r²SCAN+rVV10 gives the reaction H* → H(g) (desorption of a radical) at a surface Ga atom at the trench's edge on otherwise bare β2(2×4)-reconstructed GaAs(001) surface (an adjacent As free of adsorbates, cell area 2.55 nm²) a length of the Ga-H bond before it breaks of 1.55 Å.